Computed values

formula	symmetry	system	method	result
Nb3Au2	I4/mmm, no. 139	+1% (001) biaxial strain	PET-OMAD-S (machine-learned potential)	energy relative to the unstrained cell 2.839 meV/atom; mean in-plane stress, positive in tension 2.607 GPa
AlGaNb2O8	Cm	+1% uniaxial strain along [001]	GGA-PBEsol	energy relative to the unstrained cell 0.795 meV/atom; uniaxial stress, positive in tension 2.208 GPa
SbOBr	P4/nmm	+4.5% biaxial strain in the (001) plane	r2SCAN+rVV10	energy relative to the unstrained cell 37.79 meV/atom; mean in-plane stress, positive in tension 6.489 GPa
CdHg4Se5	I-4, no. 82	-4.5% (001) biaxial strain	Stillinger-Weber (force field)	energy relative to the unstrained cell 26.14 meV/atom; mean in-plane stress, positive in tension -3.394 GPa